DFT results

According to r2SCAN, a tantalum–nitrogen defect pair (Ta_Hf–N_O) in monoclinic hafnium oxide in No. 14 (O site with Hf coordination number 3 and average bond distance 2.08 Å, supercell moment 0 μB for charge +2, 1 μB for charge +1) (remark: one charge is never the lowest (negative U); from an extrapolated curve; such values missed their lab check) has a reorganisation energy λ for q = +2, starting at the q = +1 equilibrium geometry of 1.45 eV.
At the HISS level, an antimony-on-gallium antisite defect (Sb_Ga) in gallium antimonide (μ_tot(q = +1) = 1 μB, μ_tot(q = 0) = 0 μB) (remark: such values missed their lab check) shows a reorganisation energy λ for q = +1, starting at the q = 0 equilibrium geometry of 0.07 eV, a Huang–Rhys factor S for relaxation in charge state +1 from the geometry of charge state 0 of 6.0, an effective phonon energy ħΩ in charge state +1, along the +1/0 configuration coordinate of 11 meV, a reorganisation energy λ for q = 0, starting at the q = +1 equilibrium geometry of 0.07 eV, a Huang–Rhys factor S for relaxation in charge state 0 from the geometry of charge state +1 of 5.7 and an effective phonon energy ħΩ in charge state 0, along the +1/0 configuration coordinate of 11 meV.
At the r2SCAN level, titanium on the gallium site (Ti_Ga) in gallium phosphide (μ_tot(q = 0) = 1 μB, μ_tot(q = -1) = 2 μB) (remark: such values missed their lab check) shows a reorganisation energy λ for q = 0, starting at the q = -1 equilibrium geometry of 0.08 eV, a Huang–Rhys factor S for relaxation in charge state 0 from the geometry of charge state -1 of 3.0, an effective phonon energy ħΩ in charge state 0, along the 0/-1 configuration coordinate of 23 meV, a reorganisation energy λ for q = -1, starting at the q = 0 equilibrium geometry of 0.08 eV, a Huang–Rhys factor S for relaxation in charge state -1 from the geometry of charge state 0 of 3.0 and an effective phonon energy ħΩ in charge state -1, along the 0/-1 configuration coordinate of 23 meV.
At the r2SCAN level, an antimony–carbon defect pair (Sb_Si–C_Si) in silicon (μ_tot(q = 0) = 1 μB, μ_tot(q = -1) = 0 μB) (remark: one charge would lose its carrier to a band; such values missed their lab check) shows a reorganisation energy λ for q = 0, starting at the q = -1 equilibrium geometry of 0.16 eV, a Huang–Rhys factor S for relaxation in charge state 0 from the geometry of charge state -1 of 6.8, an effective phonon energy ħΩ in charge state 0, along the 0/-1 configuration coordinate of 23 meV, an effective phonon energy ħΩ in charge state -1, along the 0/-1 configuration coordinate of 24 meV and a spectral width of the emission at T = 0 K (h⁺ capture, initial q = -1) of 0.15 eV.
At the HSE06 level, a missing lanthanum atom (V_La) in rhombohedral lanthanum aluminate (μ_tot(q = 0) = 3 μB, μ_tot(q = -1) = 2 μB) (remark: the spin is unsure; from an extrapolated curve; such values missed their lab check) shows a reorganisation energy λ for q = 0, starting at the q = -1 equilibrium geometry of 1.01 eV and a Huang–Rhys factor S for relaxation in charge state 0 from the geometry of charge state -1 of 31.
At the r2SCAN level, B on Si's site in 3C-SiC in F-43m (net spin 1 μB at charge 0 and 0 μB at charge -1) (remark: from an extrapolated curve; such values missed their lab check) shows a reorganisation energy λ for q = 0, starting at the q = -1 equilibrium geometry of 0.54 eV and a Huang–Rhys factor S for relaxation in charge state 0 from the geometry of charge state -1 of 13.
At the DD-r2SCAN level, antimony on the nitrogen site (Sb_N) in aluminum nitride (net spin moment: 0 μB for charge +4, 1 μB for charge +3, metastable defect configuration for charge +3) (remark: one charge is never the lowest (negative U); the spin is unsure; a lower electronic state was found; an unsure charge correction; such values missed their lab check) shows a reorganisation energy λ for q = +4, starting at the q = +3 equilibrium geometry of 0.93 eV, a Huang–Rhys factor S for relaxation in charge state +4 from the geometry of charge state +3 of 36, an effective phonon energy ħΩ in charge state +4, along the +4/+3 configuration coordinate of 21 meV, a reorganisation energy λ for q = +3, starting at the q = +4 equilibrium geometry of 1.59 eV, a Huang–Rhys factor S for relaxation in charge state +3 from the geometry of charge state +4 of 71 and an effective phonon energy ħΩ in charge state +3, along the +4/+3 configuration coordinate of 20 meV.
According to HSE06, F on O's site in hexagonal La2O3 in P-3m1 (on the O site with 6 La neighbours at a mean 2.73 Å, net spin 0 μB at charge +1 and 1 μB at charge 0) (remark: from an extrapolated curve; such values missed their lab check) has a reorganisation energy λ for q = 0, starting at the q = +1 equilibrium geometry of 0.82 eV and a Huang–Rhys factor S for relaxation in charge state 0 from the geometry of charge state +1 of 24.
At the DD-r2SCAN level, Cd on Ga's site in beta-Ga2O3 in C2/m (on the Ga site with 6 O neighbours at a mean 2.00 Å, net spin 1 μB at charge 0 and 0 μB at charge -1) (remark: such values missed their lab check) shows a reorganisation energy λ for q = 0, starting at the q = -1 equilibrium geometry of 0.89 eV, a Huang–Rhys factor S for relaxation in charge state 0 from the geometry of charge state -1 of 24, an effective phonon energy ħΩ in charge state 0, along the 0/-1 configuration coordinate of 30 meV, a reorganisation energy λ for q = -1, starting at the q = 0 equilibrium geometry of 1.24 eV, a Huang–Rhys factor S for relaxation in charge state -1 from the geometry of charge state 0 of 29 and an effective phonon energy ħΩ in charge state -1, along the 0/-1 configuration coordinate of 38 meV.
At the HSE06 level, Ag on Ti's site in tetragonal SrTiO3 in I4/mcm (net spin 0 μB at charge +1 and 1 μB at charge 0) (remark: the same atoms are lower as another defect; one charge is never the lowest (negative U); depends on the cell's size; may include a distortion of the host itself; such values missed their lab check) shows a reorganisation energy λ for q = +1, starting at the q = 0 equilibrium geometry of 1.00 eV, a Huang–Rhys factor S for relaxation in charge state +1 from the geometry of charge state 0 of 20, an effective phonon energy ħΩ in charge state +1, along the +1/0 configuration coordinate of 42 meV, a reorganisation energy λ for q = 0, starting at the q = +1 equilibrium geometry of 1.14 eV, a Huang–Rhys factor S for relaxation in charge state 0 from the geometry of charge state +1 of 22 and an effective phonon energy ħΩ in charge state 0, along the +1/0 configuration coordinate of 44 meV.
According to HISS, a hydrogen–fluorine defect pair (H_i–F_O) in ordered Hf0.5Zr0.5O2 in No. 7 (on the O sublattice with 1 Hf and 2 Zr neighbours, average bond length 2.11 Å, total magnetization 0 μB for q = 0 and 1 μB for q = -1) (remark: one charge is never the lowest (negative U); from an extrapolated curve; such values missed their lab check) has a reorganisation energy λ for q = -1, starting at the q = 0 equilibrium geometry of 0.99 eV and a Huang–Rhys factor S for relaxation in charge state -1 from the geometry of charge state 0 of 29.